Within rev-vdW-DF2, an ordered monolayer of the alkene C20H40 (Ge-H* + R-CH=CH2 → Ge-CH2CH2R*, R = octadecyl) on H/Ge(111) (1 ML, on-top sites) (3.61 molecules per square nanometre, with 1 in the computational cell) is found to have a number of gauche bonds in the tails of 0 per cell, a mean number of bonds to the surface of 1 per molecule and a bond length from the molecule's C to the surface's Ge of 2.01 Å.